| formula | space group | system | theory | result |
|---|---|---|---|---|
| vanadium(III) oxyfluoride | R-3m, No. 166 | - | PBE | largest spin moment on one atom 1.923 μB |
| Hf3TiO8 | Immm | - | PET-OMat-S (machine-learned potential) | volume 12.2 Å³/atom |
| Mg8S7Se | P3m1, No. 156 | uniaxial strain ε = -0.5% along [0001] | HSE06@PBE | theoretical band gap 3.76 eV |
| simple cubic silicon | - | starting from the Pm-3m structure | LDA | density of states within about 0.4 eV of the Fermi level 0.429 states/eV per atom |